Crystal; Space group; Case; Theory; Calculated largest eigenvalue gap in the neighborhood of the Fermi level [eV]; Calculated energy separation between the highest filled and lowest empty states [eV]; Total spin moment per cell [μ_B]; Maximum spin magnetic moment on a single atom [μ_B]
KNaTiF6; P312; neutral Ti interstitial, 27-atom cell; hybrid DFT (HSE06); 3.435; 2.145; 2; 0.779